rhombohedral YInN2 (space group R-3m); LDA; calculated direct band gap 2.202 eV
tetragonal Ba2HfO4 (space group I4/mmm), ε_[001] = -3%, uniaxial; GW (G0W0@PBEsol) (remark: doubtful: the step to a band edge, which was taken from another method's bands, may not hold here); calculated direct band gap 5.211 eV
anatase titania (space group I4_1/amd), -2% equibiaxial strain in (110); GW (G0W0@PBE); calculated direct band gap 3.878 eV [observed: unstrained TiO2 (anatase, I41/amd): smallest direct gap 3.5 eV]
indium monoiodide, sheet, biaxially strained in plane by -1.6%; PBE; calculated direct band gap 2.002 eV
Pb2HfZrO6 (space group P4/mmm), on the lattice of Ba2HfZrO6; HSE06; calculated direct band gap 3.474 eV
trigonal InGaAlAs3 (space group P3m1); PBE0; calculated direct band gap 1.703 eV
orthorhombic In2GaP3 (space group Imm2); HSE06@PBE; calculated direct band gap 1.641 eV
rhombohedral AgNCO (space group R3m), using the NaNCO cell parameters; HSE06@PBE; calculated direct band gap 3.233 eV
trigonal GaAlN2 (space group P3m1), +2% (0001) biaxial strain, out-of-plane dimension fixed; GW (G0W0@PBE); calculated direct band gap 3.975 eV
orthorhombic niobia (space group Pmmn); PBE0@PBE; calculated direct band gap 5.511 eV [observed: Nb2O5 (orthorhombic, Pbam): band gap 3.5 eV]
orthorhombic Si3GeO8 (space group Pmm2); r2SCAN; calculated direct band gap 4.351 eV
trigonal TiSiC2 (space group P3m1), +3% equibiaxial strain in (0001); LDA; calculated direct band gap 0.925 eV
trigonal InAlSb2 (space group P3m1); PBE0; calculated direct band gap 1.586 eV
monoclinic indium sesquioxide (space group C2/m); HSE06; calculated direct band gap 2.205 eV [observed: In2O3 (Ia-3): band gap 2.7 eV]
hexagonal Sc2H3P3O9 (space group P6_3/m), +1.5% (0001) biaxial strain, out-of-plane dimension fixed; PBE; calculated direct band gap 4.650 eV
hexagonal MoSeTe (space group P-6m2); rev-vdW-DF2; calculated direct band gap 0.598 eV
Pt2SSe3, sheet, -2% biaxial strain in its plane; GFN1-xTB (tight binding); calculated direct band gap 1.185 eV
rhombohedral octalithium stannate (space group R-3), +2% equibiaxial strain in (10-10); PBE+D3(BJ); calculated direct band gap 3.799 eV
monoclinic Si2GeO6 (space group C2), +1.5% equibiaxial strain in (001); HSE06@PBE; calculated direct band gap 6.624 eV
trigonal Mo2SSe3 (space group P3m1), +2% equibiaxial strain in (0001); HSE06@PBE; calculated direct band gap 1.467 eV
monoclinic SnGeO4 (space group P2_1/c); HSEsol; calculated direct band gap 2.367 eV
cubic rubidium sulphide; PBE+D3(BJ); calculated direct band gap 2.470 eV
rhombohedral PbBi2TiO6 (space group R3); LDA; calculated direct band gap 2.293 eV
monoclinic SnPtS2Se2 (space group Pm); HSE06; calculated direct band gap 1.037 eV
tetragonal lead zirconate titanate 50/50 (space group P4/mmm); AM05; calculated direct band gap 1.670 eV
rhombohedral LiInTi2O6 (space group R3); PBE; calculated direct band gap 3.443 eV
tetragonal ZrHfS4 (space group P-4m2); HSE06@PBE; calculated direct band gap 1.923 eV
tetragonal Li2MgZrO4 (space group I-4m2), uniaxial [001] strain of +1.6%, laterally clamped; PBE0; calculated direct band gap 5.701 eV
SrCaTi2O6 (space group I-42m), +4.5% shear strain between [100] and [001]; PBEsol; calculated direct band gap 2.351 eV
hexagonal Ge3Si3N8 (space group P-6); HSE06@PBE; calculated direct band gap 4.763 eV
trigonal lanthanum yttriate (space group P3m1), -3.6% equibiaxial strain in (11-20); r2SCAN; calculated direct band gap 4.700 eV
tetragonal magnesium metastannate (space group P4mm); PBEsol; calculated direct band gap 1.356 eV